formula, space group, system, theory, remark, result
SiH2I2 adsorbed on Ni/Si-terminated NiSi(010) (axes b < a < c), -, -, RPBE//rev-vdW-DF2, "the same calculation in rev-vdW-DF2 missed its lab check; some starts fell apart, so it may be short-lived", "E_ads (negative if bound) -0.23 eV; reaction energy to form it from the gases HI, SiH4 and H2 -1.45 eV"
the gas-phase reaction InMe2(Me-amd) → InMe(Me-amd) + Me, -, "Me-amd: N,N'-dimethylacetamidinato", a collision-limit estimate on PBE0-D3(BJ), not checked against measurements, log₁₀ of the upper-bound high-pressure-limit rate coefficient in s⁻¹ at 200 °C -10.7; log₁₀ of the upper-bound high-pressure-limit rate coefficient in s⁻¹ at 300 °C -5.6; log₁₀ of the upper-bound high-pressure-limit rate coefficient in s⁻¹ at 400 °C -2.0
gas-phase reaction HfCp2(NMe2)2 → HfCp2H(NMe2) + MeN=CH2, -, -, transition-state theory on ωB97M-V//PBE0-D3(BJ), not checked against measurements, log10 k_uni (s⁻¹) in the high-pressure limit at 200 °C -11.2; log10 k_uni (s⁻¹) in the high-pressure limit at 300 °C -7.0; log10 k_uni (s⁻¹) in the high-pressure limit at 400 °C -4.0
Mo(321) with adsorbed Al(CH3)3I, -, -, rev-vdW-DF2, "some starts fell apart, so it may be short-lived", smallest bond length between C of the adsorbate and Mo of the surface 2.59 Å; smallest bond length between I of the adsorbate and Mo of the surface 2.85 Å; largest Al-C bond length inside the adsorbate 2.02 Å; r(Al–I) within the adsorbate 2.94 Å
noncrystalline SiO2 with a surface Si-CH3 concentration of 4.1 per nm², -, "aniline adsorbed, 1.45 nm² cell", HSE06-D3(BJ)//r²SCAN+rVV10, not checked against measurements; one patch of a glass that a learned potential made; the slab may have a lower form, E_ads of the molecule (negative = bound) -0.93 eV
Si-I, -, "Er on a lattice site (Er_Si), charge -1, Er relaxed off the site, no free-carrier scattering, 1e20 defects/cm³", HSE06 (partly with r²SCAN force constants) + T-matrix and Boltzmann transport, "the same calculation in r2SCAN missed its lab check on dopants that give free carriers; from a small supercell, whose images affect the defect strongly; rough, as an atom is too loosely held to be harmonic", ⟨τph-def⁻¹⟩ at 1 THz 580 ns⁻¹; ⟨τph-def⁻¹⟩ at 1.5 THz 13 ns⁻¹; ⟨τph-def⁻¹⟩ at 2 THz 190 ns⁻¹; ⟨τph-def⁻¹⟩ at 3 THz 100 ns⁻¹; ⟨τph-def⁻¹⟩ at 4 THz 180 ns⁻¹; ⟨τph-def⁻¹⟩ at 6 THz 170 ns⁻¹
pristine W(110), -, "reaction Ru(EtCp)2 → Ru(EtCp)* + EtCp* (Ru(EtCp)2 = bis(ethylcyclopentadienyl)ruthenium) at a full inhibitor layer of acetic acid (bound by AcOH → C2H3O2* + ½ H2; 7.4 per nm²), less one molecule per cell,, 1.48 nm² cell, gas at 10 Pa", transition-state theory on r²SCAN+rVV10, "not checked against measurements; from a constrained structure, not a true saddle; the final products' energy is unknown; the inhibitors move aside, over an unknown barrier; with estimated vibrations", "base-10 logarithm of the per-site net rate in s⁻¹ at 150 °C, assuming no competing reactions -108.4; base-10 logarithm of the per-site net rate in s⁻¹ at 250 °C, assuming no competing reactions -88.0; base-10 logarithm of the per-site net rate in s⁻¹ at 350 °C, assuming no competing reactions -74.1"
CH* on Si/Ti-terminated Ti5Si3(0001), -, -, rev-vdW-DF2, this method missed its lab check; the program warned about an electronic state, formation energy relative to CH4(g) and H2(g) 0.30 eV
single gas-phase pair of neutral Fe and Au atoms, -, "lowest electronic state found, relative to the separate atoms", scalar-relativistic ωB97M-V, not checked against measurements, pair potential V(r) at r = 1.4 Å 27.03 eV; pair potential V(r) at r = 1.5 Å 17.17 eV; pair potential V(r) at r = 1.6 Å 10.36 eV; pair potential V(r) at r = 1.8 Å 2.999 eV; pair potential V(r) at r = 2 Å -0.080 eV; pair potential V(r) at r = 2.2 Å -1.247 eV
gas-phase reaction IrF3 + NH3 → IrF2(NH2) + HF, -, -, r²SCAN-D4//PBE0-D3(BJ), not checked against measurements; a ground state's spin is unsure, enthalpy of reaction at 298 K -63.3 kJ mol⁻¹
reaction HCl* → Cl* + H* on Si-terminated tetragonal MoSi2(112) precovered with 3.2 CH per nm², -, 1.24 nm² cell, RPBE//rev-vdW-DF2, -, "barrier height from the adsorbed reactant to the transition state 0.07 eV; Ea of the reverse step, with the products adsorbed apart as the reference 2.13 eV; TS energy shift, covered minus clean surface, gas-referenced -0.21 eV"
"H2S on hydroxylated m-ZrO2 (-111) with 2.3 on-top OH, 2.3 bridging OH and 2.3 co-adsorbed H2O molecules per nm²", -, "coverage 0.75 per nm², intact", rev-vdW-DF2//r²SCAN+rVV10, not checked against measurements, adsorption energy E_ads (negative = exothermic) -0.59 eV
gaseous Ru(EtCp)Me(CO), -, name: carbonyl(ethylcyclopentadienyl)(methyl)ruthenium, binary-encounter-Bethe (BEB) theory on Hartree-Fock orbitals with an ωB97M-V threshold, not checked against measurements; Hartree-Fock's electronic state may differ from DFT's, total EI cross section (50 eV) 24.7 Å²; total EI cross section (70 eV) 26.5 Å²; total EI cross section (100 eV) 26.0 Å²; total EI cross section (200 eV) 21.0 Å²; total EI cross section (500 eV) 12.5 Å²; total EI cross section (1000 eV) 7.62 Å²
sapphire (Al2O3), -, "Ge–vacancy defect pair (Ge_Al–Vac_O), charge 0, spin 1/2, about C1 symmetry", r²SCAN on HSE06 geometries, -, total spin-up minus spin-down population of the Al atoms 0.36 electrons; total spin-up minus spin-down population of the Ge atoms 0.25 electrons; total spin-up minus spin-down population of the O atoms 0.39 electrons
3C-GaP, -, "Ga vacancy defect (Vac_Ga), charge 0, spin 3/2, about Td symmetry", PBEsol on HSE06 geometries, -, total spin-up minus spin-down population of the Ga atoms 0.36 electrons; total spin-up minus spin-down population of the P atoms 2.64 electrons
N2OSi2, Cmc21, "N–O defect pair (N_O–O_N), charge 0, C1 symmetry, local vibrational mode: the 2nd highest of 2, in a phonon gap", r2SCAN meta-GGA, "its lab check passed, but had no case like this; may lie within the host's longitudinal optical band", isotopic shift in harmonic frequency on replacing the defect's ¹⁴N with ¹⁵N -2.3 cm⁻¹; harmonic wavenumber shift Δν on substituting ¹⁸O for ¹⁶O at the defect's oxygen site -4.0 cm⁻¹
acetic acid adsorbed on bare β-Si3N4(0001), -, "coverage 0.67 per nm², intact", HSE06-D3//r²SCAN+rVV10, "not checked against measurements; the surface is metastable, as it has a lower form; at best metastable, as a reacted form is lower in r2SCAN+rVV10", adsorption energy E_ads (negative = exothermic) -2.88 eV
monoclinic HfO2, -, "Cd incorporated on the Hf sublattice (Cd_Hf), net spin 2 μB at charge +2 and 1 μB at charge +1", DD-r²SCAN, "the same atoms are lower as another defect; the host also self-traps holes; from an extrapolated curve; such barriers missed their lab check, and real ones can be far lower", "ΔEb for hole capture, q = +1 (classical, from potential energy curves along the configuration coordinate) 0.04 eV; Eb (Marcus), hole capture, q = +1 0.04 eV"
"MoSSe/MoSSe bilayer (AbA BcB, bottom layer Se-Mo-S, top layer S-Mo-Se, both read upward)", -, "sites lettered from the bottom, anions in capitals", optB86b-vdW, not checked against measurements, electrostatic potential difference (vacuum above minus vacuum below) -71.8 mV; interlayer shear frequency ωS in the rigid-layer model 20.0 cm⁻¹; layer-breathing phonon frequency with the layers treated as rigid 33.0 cm⁻¹; splitting between the two highest valence bands at K 74 meV; average electrostatic potential at the top-layer atoms relative to the bottom-layer atoms -70.2 mV
Au, Fm-3m, "free-standing 1.52 nm diameter [110] nanowire, 30 atoms per repeat, 300 K, current along the wire", r2SCAN meta-GGA, not checked against measurements, conductance in the ballistic limit (Fermi energy shifted by -0.2 eV) 21.9 G₀; conductance in the ballistic limit (Fermi energy shifted by -0.1 eV) 22.4 G₀; conductance in the ballistic limit (Fermi energy shifted by +0.1 eV) 22.1 G₀; conductance in the ballistic limit (Fermi energy shifted by +0.2 eV) 22.0 G₀
polar o-phase of Hf0.5Zr0.5O2 (Pca2_1) with Ge substituting 6.25% of the cations and 3.12% of the O sites left vacant without charge compensation, -, "stress-free, one quasi-random Hf15Zr15Ge2O62 cell, single domain, axis 1 the long one and 3 along the polarization as counted from fluorite", GGA-PBEsol, not checked against measurements, piezoelectric tensor element e31 -1.46 C/m2; piezoelectric tensor element e32 -1.65 C/m2; piezoelectric tensor element e15 -0.39 C/m2; piezoelectric tensor element e24 0.68 C/m2
a-InGaZnO4 (cooling rate 270 K/ps), -, "O atom (neighbours Ga at 1.84 Å (which has 4 O), Ga at 1.92 Å (4 O), In at 2.24 Å (5 O), In at 2.46 Å (6 O); 3.13 Å from the defect) at an O vacancy (charge +2; the missing O was bonded to 1 In, 1 Ga and 1 Zn; nearest metals Zn at 1.7 Å, In at 2.1 Å, Ga at 2.9 Å, Zn at 3.2 Å and Zn at 3.5 Å)", r²SCAN with a full core hole, such values missed their lab check; a learned potential made the glass; includes a lasting rearrangement of the glass, shift in the O K-edge absorption threshold with respect to the same atom without the defect -0.13 eV; centre-of-gravity shift of the O K-edge absorption spectrum with respect to the same atom in the defect-free cell 0.14 eV
pristine Cu(111), -, "reaction HfCp(NMe2)3 → Hf(C5H5)(NMe2)2* + NMe2* (HfCp(NMe2)3 = (cyclopentadienyl)tris(dimethylamido)hafnium) at a full inhibitor layer of hexanethiol (bound by HexSH → C6H13S* + ½ H2; 6.1 per nm²), less one molecule per cell,, 1.48 nm² cell", r²SCAN+rVV10, "not checked against measurements; a lower path may exist; a surface atom is drawn up, over an unknown barrier; from a constrained structure, not a true saddle; the inhibitors move aside, over an unknown barrier", "apparent barrier (transition state vs. separated reactants) 6.89 eV; activation barrier from the adsorbed state 7.49 eV; ΔE‡ shift of the TS level by the inhibitor (inhibited − uninhibited, best site on each) 7.66 eV"
amorphous Ga-Zn oxide (Ga:Zn = 1:1), -, "O atom (neighbours Ga at 1.92 Å (which has 3 O), Zn at 1.97 Å (4 O), Zn at 2.04 Å (4 O), Zn at 2.08 Å (4 O); 3.25 Å from the defect) at an O vacancy holding one H (charge 0; as H on metal; the missing O was bonded to 2 Ga and 2 Zn; nearest metals Ga at 1.8 Å, Ga at 1.8 Å, Zn at 2.3 Å, Zn at 2.3 Å and Zn at 3.5 Å)", LAK on r²SCAN geometries, a learned potential made the glass; this form is never the stable one in HSE06, l = 0 component of the spin population in the atom's PAW augmentation sphere 0.011 electrons; p-orbital spin population in the atom's PAW sphere 0.072 electrons
substitutional Zn at the Al site of the Σ5 (310)[001] symmetric tilt grain boundary in CsCl-type RuAl, -, one solute atom per 0.84 nm², r2SCAN meta-GGA, not checked against measurements, "solute-induced change in the work of separation per solute atom in the Rice-Wang model, solute staying where cleavage leaves it (negative = embrittling) -0.10 eV; ΔW_sep (solute at its as-cleaved surface site) -0.02 J m-2; free surface segregation energy E_seg (bulk RuAl substitutional reference, solute not moved from its as-cleaved site, exothermic negative) -0.79 eV"
HfSiO4, I41/amd, "N on O's site next to interstitial H, charge +1, spin 1/2, about C1 symmetry, nucleus: Hf with 7 O at 2.04 to 2.30 Å, 1 N at 2.23 Å and 1 H at 2.55 Å, 2.23 Å from the atom with the most spin", PBEsol on HSE06 geometries, this charge is never the stable one; the isotropic part lacks core polarization, isotropic hyperfine coupling constant of ¹⁷⁷Hf -13.3 MHz; ¹⁷⁷Hf anisotropic hyperfine parameter b (A∥ = a + 2b) -0.52 MHz
amorphous phase of In-Ga-Zn-O with 1:2:1 cation stoichiometry, -, "O atom (bonded to 2 In, 1 Ga and 1 Zn; 3.56 Å from the defect) at interstitial H (charge -1; as a hydroxyl; nearest metals Ga at 2.3 Å, In at 2.4 Å, Ga at 2.6 Å, Zn at 2.6 Å and In at 2.6 Å)", LAK on r²SCAN geometries, "such values missed their lab check; a learned potential made the glass; metals trap two of the electrons, and in HSE06 such forms are almost never as stable as charge +1; includes a lasting rearrangement of the glass", C_Q (e²qQ/h) of ¹⁷O -1.42 MHz
gas-phase DEA reaction PH2(OH) + e⁻ → PH(OH)⁻ + H, -, -, B2GP-PLYP-D3(BJ)//ωB97X-D3(BJ), not checked against measurements, 0 K thermochemical limit for the reaction 2.53 eV
the gas-phase dissociative electron attachment e⁻ + SiF2Cl2 → SiF2Cl + Cl⁻, -, -, B2GP-PLYP-D3(BJ)//ωB97X-D3(BJ), not checked against measurements, 0 K thermochemical limit for the reaction 1.33 eV
Lu-substituted wurtzite Ga0.75Sc0.25N (12.5% cation-site substitution), -, "stress-free, one quasi-random Ga30Sc12Lu6N48 cell, uniform polarization reversal through the layered hexagonal structure", HSE06 on r²SCAN+rVV10 geometries, not checked against measurements, "energy barrier to polarisation reversal, ΔEb 189.7 meV per formula unit"
β-CSi, -, "Zn interstitial (Zn_i), charge +2, no free-carrier scattering", r²SCAN + T-matrix and Boltzmann transport, this method missed its lab check on dopants that give free carriers; the defect's scattering is probably a little low; may not be converged in the phonon mesh, defect concentration nd that lowers κL by 10% at 300 K 2.7e+18 per cm³; defect concentration nd that lowers κL by 50% at 300 K 5.7e+19 per cm³
gas-phase dissociative ionization e⁻ + Ir(acac)(CO)2 → Ir(acac)(CO)⁺ + CO + 2 e⁻, -, acac: acetylacetonato, B2GP-PLYP-D3(BJ)//ωB97X-D3(BJ), not checked against measurements, 0 K thermochemical limit for the reaction 10.81 eV